Computed values

r2SCAN+rVV10 gives Cs3PbHg2Cl9 in P-3m1 a m* of holes parallel to the (001) plane of 0.49 mₑ and a m_h* along c of 0.50 mₑ. r2SCAN predicts that SrF3 in P21/m has an effective mass of holes at 15° to the a-axis of 4.6 mₑ, a hole effective mass m_h* at 15° from the (001) normal of 9.4 mₑ and a hole effective mass along b of 9.7 mₑ. r2SCAN predicts that Sc4Ni2Ir in R-3m has a ΔE_f of -0.6 eV per atom. r2SCAN+rVV10 gives trigonal In2Sn2Bi intermetallic in P-3m1 a ΔE_f of 0.1 eV per atom. r2SCAN shifted to the HSE06 gap+SOC predicts that trigonal Br6Li2Te in P-31m has a calculated optical absorption onset relative to E_g of 0.00 eV, a direct optical absorption onset E_onset at 10 μm⁻¹ of 2.78 eV, an α at 589 nm (direct transitions only) of 0.00 per μm and a η_max of an ideal 0.5 μm thick solar cell (direct transitions only) of 11.6 %. r2SCAN predicts that monoclinic TiZn2Al5 intermetallic in C2/m has a ΔE_f of -0.2 eV per atom. r2SCAN gives tetragonal Ru2MnAl intermetallic in P4/mmm a real part of the dielectric constant at a wavelength of 633 nm of -0.57 and an imaginary part of the dielectric constant at a wavelength of 633 nm of 20. r2SCAN+rVV10 predicts that Tl3PaSn2S6 in C2/m has a mean Bader atomic volume of thallium of 30.2 Å3, a mean Bader atomic volume of protactinium of 19.0 Å3, a mean Bader atomic volume of tin of 22.3 Å3 and a mean Bader atomic volume of sulfur of 27.8 Å3. r2SCAN gives orthorhombic lead magnesium neptunium oxide (Pb2MgNpO8) in Cmmm a mean Bader atomic volume of lead of 13.9 Å3, a mean Bader atomic volume of magnesium of 5.0 Å3, a mean Bader atomic volume of neptunium of 14.1 Å3 and a mean Bader atomic volume of oxygen of 14.5 Å3. r2SCAN+U predicts that SrPuIrO6 in P-31c has a zz component of the Sr electric-field-gradient tensor in its principal axis system of -4.06 ×10²¹ V/m², a Sr-site field-gradient asymmetry parameter of 0.46, a magnitude of the Sr quadrupole coupling constant of 30.0 MHz, a Sr NQR frequency ν_NQR (highest line) of 4.91 MHz, a zz component of the O electric-field-gradient tensor in its principal axis system of 7.90 ×10²¹ V/m² and an O-site field-gradient asymmetry parameter of 0.96. r2SCAN+U+rVV10 predicts that Co5CrO12 in P-1 has an elastic stiffness constant C45 of -1.0 GPa, an elastic stiffness constant C46 of 5.1 GPa and an elastic stiffness constant C56 of 0.2 GPa. r2SCAN+rVV10 predicts that monoclinic At2PaTe2 in C2/m has a volume of 40 Å³ per atom. r2SCAN predicts that tetragonal cesium thallium lead fluoride (CsTlPbF4) in I4mm has a zz component of the Cs electric-field-gradient tensor in its principal axis system of -7.66 ×10²¹ V/m², a Cs-site field-gradient asymmetry parameter of 0.00, a magnitude of the Cs quadrupole coupling constant of 0.635 MHz, a Cs NQR frequency ν_NQR (highest line) of 0.136 MHz, a zz component of the Tl electric-field-gradient tensor in its principal axis system of -21.9 ×10²¹ V/m² and a Tl-site field-gradient asymmetry parameter of 0.00. r2SCAN predicts that monoclinic Ca2Ni2Ir intermetallic in C2/c has a bandwidth of hyperbolic dispersion of 0.00 eV and an interband ε_2 averaged over 800–2500 nm of 30. r2SCAN predicts that monoclinic palladium bismuth arsenide (Pd4BiAs) in C2/c has a Pd 4d orbital occupancy per atom of 9.3, a centroid of the occupied Pd 4d PDOS (E_F = 0) of -2.93 eV, a Bi 6s orbital occupancy per atom of 1.8, a centroid of the occupied Bi 6s PDOS (E_F = 0) of -11.05 eV, a Bi 6p orbital occupancy per atom of 3.1 and a centroid of the occupied Bi 6p PDOS (E_F = 0) of -3.73 eV. r2SCAN shifted to the HSE06 gap gives monoclinic GeO5SrTi in P2_1/c a n(589 nm) for E ⊥ bc of 1.95, a refractive index along the b axis at 589 nm of 1.97 and a c-axis refractive index at 589 nm of 2.12.